DFT results

At the r²SCAN-D4//ωB97X-D3(BJ) level, the gas-phase dissociative ionization e⁻ + Al(O)H → AlH⁺ + O + 2 e⁻ (remark: not checked against measurements) shows a thermochemical threshold at 0 K of 13.43 eV.
At the r²SCAN-D4//ωB97X-D3(BJ) level, the gas-phase EI fragmentation pathway ZnBrI + e⁻ → ZnI + Br⁺ + 2e⁻ (remark: not checked against measurements) shows a thermochemical threshold at 0 K of 15.61 eV.
According to r²SCAN-D4//ωB97X-D3(BJ), the gas-phase dissociative ionization e⁻ + GeMe2F → GeMeF + CH3⁺ + 2 e⁻ (remark: not checked against measurements) has a thermochemical threshold at 0 K of 11.79 eV.
According to PBE0-D3(BJ)//ωB97X-D3(BJ), dissociative ionization of gaseous SnF4(OH2) to SnF4⁺ + H2O + 2e⁻ by electron impact (remark: not checked against measurements) has a thermochemical threshold at 0 K of 14.52 eV.
According to CCSD(T)//ωB97X-D3(BJ), electron-impact cracking of CoO(OH)2 gas to Co(OH)2⁺ + O + 2e⁻ (remark: not checked against measurements; some of this molecule's thresholds have a large triples correction) has a thermochemical threshold at 0 K of 12.00 eV.
At the CCSD(T)//ωB97X-D3(BJ) level, the gas-phase dissociative ionization e⁻ + SiHFCl2 → SiHCl2 + F⁺ + 2 e⁻ (remark: not checked against measurements) shows a thermochemical threshold at 0 K of 24.02 eV.
At the B2GP-PLYP-D3(BJ)//ωB97X-D3(BJ) level, the gas-phase dissociative ionization e⁻ + GaMe(OEt) → Ga(OEt) + CH3⁺ + 2 e⁻ (remark: not checked against measurements) shows a thermochemical threshold at 0 K of 10.63 eV.
At the r²SCAN-D4//ωB97X-D3(BJ) level, dissociative ionization of gaseous Pt(CO)2(OH2) to Pt(CO)2⁺ + H2O + 2e⁻ by electron impact (remark: not checked against measurements) shows a thermochemical threshold at 0 K of 9.54 eV.
According to r²SCAN-D4//ωB97X-D3(BJ), the gas-phase dissociative ionization e⁻ + SiMe2(nPr) → SiMe(nPr) + CH3⁺ + 2 e⁻ (remark: not checked against measurements) has a thermochemical threshold at 0 K of 12.93 eV.
According to B2GP-PLYP-D3(BJ)//ωB97X-D3(BJ), the gas-phase ion-pair formation e⁻ + BF3(NCMe) → BF3⁻ + MeCN⁺ + e⁻ (NCMe: acetonitrile) (remark: not checked against measurements) has a thermochemical threshold at 0 K of 12.95 eV.
At the ωB97M-V//ωB97X-D3(BJ) level, electron-impact dissociative attachment of ZrHF gas forming ZrH and F⁻ (remark: not checked against measurements; a ground state's spin is unsure) shows a thermochemical threshold at 0 K of 3.46 eV.
At the B2GP-PLYP-D3(BJ)//ωB97X-D3(BJ) level, the gas-phase ion-pair formation e⁻ + LaCl2(SMe) → LaCl(SMe)⁺ + Cl⁻ + e⁻ (remark: not checked against measurements) shows a thermochemical threshold at 0 K of 7.30 eV.
At the PBE0-D3(BJ)//ωB97X-D3(BJ) level, dissociative electron capture by gaseous WF2(NH2) to form the WF2⁻ anion and neutral NH2 (remark: not checked against measurements; a ground state's spin is unsure) shows a thermochemical threshold at 0 K of 2.85 eV.
According to CCSD(T)//ωB97X-D3(BJ), electron-impact dissociative attachment of Zr(O)H gas forming ZrH and O⁻ (remark: not checked against measurements; some of this molecule's thresholds have a large triples correction; a ground state's spin is unsure) has a thermochemical threshold at 0 K of 6.78 eV.
According to PBE0-D3(BJ)//ωB97X-D3(BJ), the gas-phase DEA reaction IrH(PF3) + e⁻ → Ir(PF3)⁻ + H (remark: not checked against measurements; a ground state's spin is unsure) has a thermochemical threshold at 0 K of 1.54 eV.
According to B2GP-PLYP-D3(BJ)//ωB97X-D3(BJ), the gas-phase dissociative electron attachment e⁻ + Mo(MeCp)(CO) → Mo(CO) + MeCp⁻ (remark: not checked against measurements; a ground state's spin is unsure; spin-contaminated) has a thermochemical threshold at 0 K of 2.90 eV.